| compound | symmetry | system | functional | remark | result |
|---|---|---|---|---|---|
| CdAu2SiS3Se | Cm | - | PBEsol+D3(BJ) | doubtful: it includes the strain energy of another functional's geometry | energy of formation -0.28 eV/atom |
| orthorhombic potassium aluminate | - | (001) in-plane biaxial strain of -0.8% | r2SCAN+rVV10 | - | energy relative to the unstrained cell 0.605 meV/atom; mean in-plane stress, positive in tension -0.867 GPa |
| Ga2Ni2Sr | Fddd | - | PBEsol | - | volume 18.2 Å³/atom |
| Pt3Si | C2/m | (100) in-plane biaxial strain of -2% | HSE06 | - | volume 14.5 Å³/atom |